First-principles data

Q: What does HSE06 ΔSCF on r2SCAN+rVV10 geometries give for a surface Al atom (bonded to 5 O; 2.4 Å below the adsorbate-free surface's top heavy atom) beside reacted AlMe2Cl (split into C2H6Al (on Al and O) and Cl (on Al)) on bare a-Al$_2$O$_3$ (coverage = 0.90/nm2) (remark: its lab check passed, but had no case like this; one small patch, and a learned potential made the glass; other products may be lower)?
A: The Al 2p3/2 chemical shift referenced to the substrate's own Al 2p3/2 line is 0.04 eV.

Task: estimate the r2SCAN ΔSCF on r2SCAN+rVV10 geometries result for a surface Al atom (bonded to 3 N, and to Cl of the adsorbate; 0.1 Å below the adsorbate-free surface's top heavy atom) beside reacted BCl3 (split into BCl2 (on Al and N) and Cl (on Al)) on bare AlN(10-10) (coverage 1.08 per nm²) (remark: its lab check passed, but had no case like this; other products may be lower).
Answer: Al 2p3/2 chemical shift referenced to the substrate's own Al 2p3/2 line 1.79 eV, ΔBE_initial(Al 2p3/2) vs. substrate peak 1.69 eV and relaxation contribution to the Al 2p3/2 chemical shift with respect to the substrate peak 0.10 eV